First-principles data

monoclinic (P21/c) Hf0.5Zr0.5O2 with Ba on 3.12% of the cation sites and compensating vacancies on 1.56% of the O sites, clamped to the polar phase's (001) plane at +2% biaxial strain, in its own lowest orientation, one quasi-random Zr16Hf15BaO63 cell by r2SCAN+rVV10 -> effective coordination number of Ba 5.8, mean bond length at Ba sites 2.535 Å, effective coordination number of Hf 6.6, mean bond length at Hf sites 2.121 Å, effective coordination number of Zr 6.6, mean bond length at Zr sites 2.137 Å
tetragonal (P42/nmc) phase of ZrO₂ doped with Ba on 3.12% of cation sites, with 1.56% of the O sites vacant for charge compensation, in-plane cell vectors of the polar phase's (111) plane scaled by +2% biaxial strain, own orientation of lowest energy, one special quasi-random Zr₃₁BaO₆₃ cell by r2SCAN+rVV10 (remark: the tetragonal cell is distorted, and is tetragonal only on average) -> effective coordination number of Ba 8.0, mean bond length at Ba sites 2.628 Å, effective coordination number of Zr 6.5, mean bond length at Zr sites 2.153 Å, effective coordination number of O 3.3, mean bond length at O sites 2.157 Å
polar Pca2₁ HfO₂ containing Ba on 9.38% of cation sites together with compensating O-site vacancies on 4.69% of O sites, cell and ions relaxed to zero stress, single Hf₂₉Ba₃O₆₁ SQS cell by r2SCAN+rVV10 (remark: a more distorted form of the stress-free polar phase is lower) -> effective coordination number of Ba 6.1, mean bond length at Ba sites 2.547 Å, effective coordination number of Hf 6.4, mean bond length at Hf sites 2.125 Å, effective coordination number of O 3.2, mean bond length at O sites 2.130 Å
monoclinic (P21/c) ZrO2 with Ba on 6.25% of the cation sites and compensating vacancies on 3.12% of the O sites, clamped to the polar phase's (111) plane at 0% biaxial strain, in its own lowest orientation, one quasi-random Zr30Ba2O62 cell by r2SCAN+rVV10 (remark: the monoclinic phase is strongly distorted) -> effective coordination number of Ba 6.5, mean bond length at Ba sites 2.605 Å, effective coordination number of Zr 6.4, mean bond length at Zr sites 2.125 Å, effective coordination number of O 3.2, mean bond length at O sites 2.124 Å
centrosymmetric orthorhombic (Pbcn) HfO₂ with Ba dopants on 3.12% of the metal sites and dopant-compensating vacancies on 1.56% of the O sites, in-plane cell vectors of the polar phase's (001) plane scaled by -3% biaxial strain, own orientation of lowest energy, one special quasi-random Hf₃₁BaO₆₃ cell by r2SCAN+rVV10 -> effective coordination number of Ba 6.2, mean bond length at Ba sites 2.575 Å, effective coordination number of Hf 5.7, mean bond length at Hf sites 2.065 Å, effective coordination number of O 2.8, mean bond length at O sites 2.066 Å
(001)-oriented SrTiO₃/BaTiO₃ perovskite superlattice, 3 and 1 cation planes in turn, stress-free, space group Cm by r2SCAN+rVV10 (remark: not checked against measurements; its symmetry isn't settled) -> effective coordination number of Ba 11.9, maximum Ba displacement from the ideal position 0.06 Å, average distance from Ti to its bonded neighbors 1.951 Å, d_min of Ti bonds 1.873 Å, effective coordination number of Ti 5.8, maximum Ti displacement from the ideal position 0.15 Å
(110)-oriented SrTiO₃/BaZrO₃ perovskite superlattice, 3 and 1 cation planes in turn, stress-free, space group Pmc21 by r2SCAN+rVV10 (remark: not checked against measurements) -> effective coordination number of Ba 11.5, maximum Ba displacement from the ideal position 0.07 Å, average distance from Ti to its bonded neighbors 1.942 Å, d_min of Ti bonds 1.823 Å, effective coordination number of Ti 5.5, maximum Ti displacement from the ideal position 0.21 Å
tetragonal (P42/nmc) HfO2 with Ba on 3.12% of the cation sites and compensating vacancies on 1.56% of the O sites, stress-free, one quasi-random Hf31BaO63 cell by r2SCAN+rVV10 (remark: the tetragonal cell is distorted, and is tetragonal only on average) -> effective coordination number of Ba 8.4, mean bond length at Ba sites 2.626 Å, effective coordination number of Hf 6.7, mean bond length at Hf sites 2.137 Å, effective coordination number of O 3.4, mean bond length at O sites 2.141 Å
tetragonal (P42/nmc) HfO2 with Ba on 6.25% of the cation sites and compensating vacancies on 3.12% of the O sites, clamped to the polar phase's (001) plane at 0% biaxial strain, in its own lowest orientation, one quasi-random Hf30Ba2O62 cell by r2SCAN+rVV10 (remark: the tetragonal cell is distorted, and is tetragonal only on average) -> effective coordination number of Ba 7.5, mean bond length at Ba sites 2.613 Å, effective coordination number of Hf 6.5, mean bond length at Hf sites 2.128 Å, effective coordination number of O 3.3, mean bond length at O sites 2.133 Å
tetragonal (P42/nmc) phase of ZrO₂ doped with Ba on 9.38% of cation sites, with 4.69% of the O sites vacant for charge compensation, cell and ions relaxed to zero stress, single Zr₂₉Ba₃O₆₁ SQS cell by r2SCAN+rVV10 (remark: the tetragonal cell is distorted, and is tetragonal only on average) -> effective coordination number of Ba 7.3, mean bond length at Ba sites 2.608 Å, effective coordination number of Zr 6.6, mean bond length at Zr sites 2.150 Å, effective coordination number of O 3.3, mean bond length at O sites 2.157 Å
tetragonal (P42/nmc) phase of Hf₀.₅Zr₀.₅O₂ doped with Ba on 6.25% of cation sites, with 3.12% of the O sites vacant for charge compensation, in-plane cell vectors of the polar phase's (111) plane scaled by -2% biaxial strain, own orientation of lowest energy, one special quasi-random Hf₁₅Zr₁₅Ba₂O₆₂ cell by r2SCAN+rVV10 (remark: the tetragonal cell is distorted, and is tetragonal only on average) -> effective coordination number of Ba 7.6, mean bond length at Ba sites 2.609 Å, effective coordination number of Hf 6.4, mean bond length at Hf sites 2.116 Å, effective coordination number of Zr 6.7, mean bond length at Zr sites 2.145 Å
rutile TiO₂ with 1 Ba_Ti and 1 V_O per 8-f.u. cell, lowest in energy of the arrangements tried, relaxed to σij = 0, Cm space group by r2SCAN+rVV10 (remark: not checked against measurements; the rutile cell is partly reconstructed) -> effective coordination number of Ba 6.2, maximum Ba displacement from the ideal position 0.67 Å, maximum O displacement from the ideal position 0.74 Å
tetragonal (P42/nmc) phase of HfO₂ doped with Ba on 6.25% of cation sites, with 3.12% of the O sites vacant for charge compensation, cell and ions relaxed to zero stress, single Hf₃₀Ba₂O₆₂ SQS cell by r2SCAN+rVV10 (remark: the tetragonal cell is distorted, and is tetragonal only on average) -> effective coordination number of Ba 7.4, mean bond length at Ba sites 2.610 Å, effective coordination number of Hf 6.6, mean bond length at Hf sites 2.134 Å, effective coordination number of O 3.3, mean bond length at O sites 2.139 Å
(110)-oriented SrTiO₃/BaZrO₃ perovskite superlattice, 1 and 1 cation planes in turn, stress-free, space group Fmm2 by r2SCAN+rVV10 (remark: not checked against measurements) -> effective coordination number of Ba 11.5, maximum Ba displacement from the ideal position 0.09 Å, average distance from Zr to its bonded neighbors 2.085 Å, d_min of Zr bonds 2.050 Å, effective coordination number of Zr 6, maximum Zr displacement from the ideal position 0.07 Å
polar orthorhombic (Pca21) Hf0.75Zr0.25O2 with Ba on 3.12% of the cation sites and compensating vacancies on 1.56% of the O sites, stress-free, one quasi-random Hf23Zr8BaO63 cell by r2SCAN+rVV10 -> effective coordination number of Ba 7.0, mean bond length at Ba sites 2.593 Å, effective coordination number of Hf 6.7, mean bond length at Hf sites 2.131 Å, effective coordination number of Zr 6.5, mean bond length at Zr sites 2.137 Å
a (111) superlattice of rock-salt SrO and BaO, 1 and 1 cation planes in turn, stress-free, space group R-3m by r2SCAN+rVV10 (remark: not checked against measurements) -> effective coordination number of Ba 6, maximum Ba displacement from the ideal position 0.00 Å, maximum O displacement from the ideal position 0.10 Å